Crystal	Symmetry	System	Theory	Remark	Formation energy [eV]
lanthanum palladium silver antimonide La₂Pd₄AgSb₃	P-4m2, tetragonal	V_Sb× (4-fold site), pure-element reservoirs, 30-atom supercell	PBEsol	-	2.82
Pt-Pd-Al compound PtPd₂Al	Fmmm, orthorhombic	Al_Pd× (12-fold site), pure-element reservoirs, 32-atom supercell	OFR2	doubtful: it includes the strain energy of another functional's geometry	-1.24
Ca-Y-Cu compound Ca₂YCu₉	C2/m, monoclinic	V_Ca×, pure-element reservoirs, 36-atom supercell	r²SCAN+SOC	doubtful: it includes the strain energy of another functional's geometry	0.85
magnesium iron rhodium germanide Mg₂FeRh₄Ge	P4/mmm, tetragonal	Ge_Fe×, pure-element reservoirs, 32-atom supercell	PET-OMat-S (machine-learned potential)	-	-1.43
SrPd3Au2	P6/mmm	neutral Sr-on-Au antisite, 36-atom cell, from the pure elements	HSE06	doubtful: it includes the strain energy of another functional's geometry	-0.14
yttrium scandium indium nitride Y₃Sc₂InN₆	P-3m1, trigonal	Sc_Y× (site 1 of 2), pure-element reservoirs, 36-atom supercell	HSE06	doubtful: it includes the strain energy of another functional's geometry	-0.31
rutile-type ZrO2	P42/mnm	neutral H interstitial, 24-atom cell, O-rich	PBEsol	-	1.69
copper germanide Cu₃Ge	P6₃/mmc, hexagonal	Nᵢ×, 24-atom host supercell, Cu-rich regime	HSE06	doubtful: it includes the strain energy of another functional's geometry	3.23
Ta2PdC	R-3m	neutral Pd vacancy, 28-atom cell, from the pure elements	HSE06	doubtful: it includes the strain energy of another functional's geometry	2.83
V-Mo compound VMo₂	I4/mmm, tetragonal	Cᵢ×, 27-atom host supercell, Mo-rich regime	r²SCAN+SOC	doubtful: it includes the strain energy of another functional's geometry	0.17
hafnium tungsten molybdenum silicide HfWMo₂Si₈	Cmmm, orthorhombic	V_Mo×, pure-element reservoirs, 24-atom supercell	PBEsol	-	4.24
strontium gallium tantalum oxide Sr₂GaTaO₆	Fm-3m, cubic	V_O×, pure-element reservoirs, 40-atom supercell	HSE06	doubtful: it includes the strain energy of another functional's geometry	5.65
Rb2PtBr2I4	I4/mmm	neutral Br interstitial, 36-atom cell, from the pure elements	r2SCAN	doubtful	0.62
indium gallium arsenide In₄Ga₃As₇	P1, triclinic	V_In× (site 3 of 4), pure-element reservoirs, 28-atom supercell	MACE-MPA-0 (machine-learned potential)	-	1.96
Ga1 In7 Se6 Te2	P3m1, trigonal	Ga_Se× (site 6 of 6), pure-element reservoirs, 48-atom supercell	r²SCAN+D3(BJ)	-	3.23
Ta-Pt-Al compound Ta₂Pt₉Al	P4/mmm, tetragonal	Cᵢ×, pure-element reservoirs, 24-atom supercell	r2SCAN	-	2.44
Hf-Zr-Al compound Hf₁₂ZrAl₃	P4/mmm, tetragonal	V_Hf× (site 4 of 5), pure-element reservoirs, 32-atom supercell	r2SCAN	-	2.49
magnesium lanthanum germanide MgLa₂Ge₂	P4/mbm, tetragonal	Ge_Mg×, pure-element reservoirs, 30-atom supercell	r2SCAN	-	0.46
lanthanum zirconium tantalum nitride LaZrTaN₃	P2₁/m, monoclinic	V_La×, pure-element reservoirs, 24-atom supercell	r²SCAN+SOC	doubtful: it includes the strain energy of another functional's geometry	3.61
yttrium tungsten nitride YWN₃	Pmc2₁, orthorhombic	Nᵢ×, pure-element reservoirs, 30-atom supercell	r2SCAN	-	2.91
TaSe2	-	neutral Ta-on-Se antisite in a sheet, 36-atom cell, Se-rich	r²SCAN+D3(BJ)	doubtful: it includes the strain energy of another functional's geometry	6.29
Ca-Sc-Cu compound CaSc₂Cu₉	C2/m, monoclinic	Sc_Cu× (site 3 of 3), pure-element reservoirs, 36-atom supercell	PET-OMat-S (machine-learned potential)	-	0.32
Ga8 S4 Se1 Te3	P1, triclinic	Se_Te× (site 1 of 3), pure-element reservoirs, 32-atom supercell	r²SCAN+D3(BJ)	-	-0.60
C4 Ge3 Si7	P1, triclinic	V_Si× (site 2 of 7), pure-element reservoirs, 28-atom supercell	SevenNet-0 (machine-learned potential)	doubtful: it relaxed to a cell whose proportions differ from the given one's by over 8%	0.06